Calculated properties

Q: What does r2SCAN give for Ta5Mo2 in I4/mmm?
A: The mass per unit volume is 15.08 g/cm^3, the energy relative to the most stable decomposition products is 26 meV/atom, the cohesive energy is 7.41 eV/atom and the DOS(EF) is 0.97 per eV per atom.

Q: What does r2SCAN give for NaCa₂SbS₄ in Fmm2?
A: The mass per unit volume is 3.13 g/cm^3 and the cohesive energy is 4.08 eV/atom.

Task: estimate the r2SCAN result for NaLi₃Zr₂N₄ in P-3m1.
Answer: mass per unit volume 4.13 g/cm^3, energy relative to the most stable decomposition products 75 meV/atom and cohesive energy 4.79 eV/atom

Task: estimate the r2SCAN result for LiCu₃Te₂ in R-3m.
Answer: mass per unit volume 6.73 g/cm^3, energy relative to the most stable decomposition products 63 meV/atom and cohesive energy 3.26 eV/atom

Task: estimate the r2SCAN result for double perovskite La₂MgTiO₆.
Answer: mass per unit volume 6.06 g/cm^3, energy relative to the most stable decomposition products -29 meV/atom and cohesive energy 6.70 eV/atom

Q: What does r2SCAN+rVV10 give for Tl₃VS₄ in I-43m?
A: The mass per unit volume is 6.23 g/cm^3, the energy relative to the most stable decomposition products is -82 meV/atom and the cohesive energy is 3.76 eV/atom.
When Tl3VS4 (I-43m) is measured, the density is 6.24 g/cm³ (cubic).

Task: estimate the r2SCAN result for Ca₂YH₂F₅ in P3m1.
Answer: mass per unit volume 3.69 g/cm^3, energy relative to the most stable decomposition products 74 meV/atom and cohesive energy 5.00 eV/atom

Q: What does r2SCAN+rVV10 give for NaSH in P21/m?
A: The mass per unit volume is 1.89 g/cm^3, the energy relative to the most stable decomposition products is -96 meV/atom and the cohesive energy is 3.00 eV/atom.
In the lab, NaSH (R-3m) shows a density of 1.79 g/cm³ (given as specific gravity).

Q: What does r2SCAN give for KNbTeS in P6₃mc?
A: The mass per unit volume is 5.04 g/cm^3, the energy relative to the most stable decomposition products is 132 meV/atom and the cohesive energy is 4.17 eV/atom.

Task: estimate the r2SCAN result for TlCuBe2Te4 in I-4.
Answer: mass per unit volume 6.21 g/cm^3, energy relative to the most stable decomposition products 39 meV/atom and cohesive energy 3.12 eV/atom

Task: estimate the r2SCAN+rVV10 result for alpha-HC(NH₂)₂SnI₃ in Amm2.
Answer: mass per unit volume 3.66 g/cm^3, energy relative to the most stable decomposition products 64 meV/atom and cohesive energy 3.43 eV/atom

Task: estimate the r2SCAN+rVV10 result for KSeO₂F in Pnma.
Answer: mass per unit volume 3.19 g/cm^3, energy relative to the most stable decomposition products -13 meV/atom and cohesive energy 3.73 eV/atom

Q: What does r2SCAN+rVV10 give for CsBr2Cl in Pnma?
A: The mass per unit volume is 3.85 g/cm^3, the energy relative to the most stable decomposition products is -8 meV/atom and the cohesive energy is 2.49 eV/atom.

Task: estimate the r2SCAN+rVV10 result for GaHf₂SbTe₂ in P-4m2.
Answer: mass per unit volume 9.92 g/cm^3, cohesive energy 4.78 eV/atom and DOS(EF) 0.117 per eV per atom

Q: What does optB86b-vdW give for 1T-Nb₂CS₂?
A: The mass per unit volume is 5.46 g/cm^3, the energy relative to the most stable decomposition products is 2 meV/atom and the DOS(EF) is 0.28 per eV per atom.

Q: What does r2SCAN give for Fe₂BeSi in I4/mmm?
A: The mass per unit volume is 6.24 g/cm^3, the energy relative to the most stable decomposition products is 69 meV/atom, the cohesive energy is 4.62 eV/atom and the DOS(EF) is 0.55 per eV per atom.

Task: estimate the r2SCAN result for Pt₂CuZn in Fm-3m.
Answer: mass per unit volume 15.73 g/cm^3, energy relative to the most stable decomposition products 0 meV/atom, cohesive energy 4.60 eV/atom and DOS(EF) 0.16 per eV per atom

Q: What does optB86b-vdW give for K₂SnI₂F₂ in I4/mmm?
A: The mass per unit volume is 3.97 g/cm^3 and the energy relative to the most stable decomposition products is 68 meV/atom.

Q: What does r2SCAN give for NaTlAg₂Cl₄ in Pmmm?
A: The mass per unit volume is 5.00 g/cm^3, the energy relative to the most stable decomposition products is 65 meV/atom and the cohesive energy is 2.84 eV/atom.

Task: estimate the r2SCAN result for SrPdIn in Pnma.
Answer: mass per unit volume 6.86 g/cm^3, energy relative to the most stable decomposition products -16 meV/atom, cohesive energy 3.49 eV/atom and DOS(EF) 0.49 per eV per atom

Task: estimate the r2SCAN result for CaPdCd₂ in Pnma.
Answer: mass per unit volume 6.90 g/cm^3, energy relative to the most stable decomposition products -15 meV/atom, cohesive energy 2.61 eV/atom and DOS(EF) 0.48 per eV per atom

Q: What does r2SCAN give for GdHfH₄ in P4/mmm?
A: The mass per unit volume is 9.22 g/cm^3, the energy relative to the most stable decomposition products is 3 meV/atom, the cohesive energy is 3.92 eV/atom and the DOS(EF) is 0.15 per eV per atom.

Task: estimate the PBEsol result for Rb₂CaSiO₄ in Pmn2₁.
Answer: mass per unit volume 3.66 g/cm^3

Q: What does r2SCAN give for Hf3ZrO4Se4 in R3?
A: The mass per unit volume is 8.50 g/cm^3, the energy relative to the most stable decomposition products is 68 meV/atom and the cohesive energy is 6.47 eV/atom.